DFT results

Within rev-vdW-DF2, the SiH3 adsorbate on Ru(0001) precovered with acetylacetonate (acac) at an areal density of 1.9 nm⁻² (1.59 nm² cell, acac: acetylacetonate) (remark: a bond is so stretched that an adsorbate may be little more than its pieces) is found to have a nearest surface Ru distance from adsorbate Si of 2.34 Å, a nearest surface Ru distance from adsorbate H of 1.67 Å and a longest Si-H bond length in the adsorbate of 1.87 Å.